Computed values

crystal  symmetry  method  result
Ca4Mg2Sb3As  #8  DFT-PBEsol  elastic Debye temperature θ_D 265.3 K; hole eff. mass (directional harmonic avg.) 0.344 m0
Ir-Cu compound IrCu3  #139  DFT-PBEsol  elastic Debye temperature θ_D 320.2 K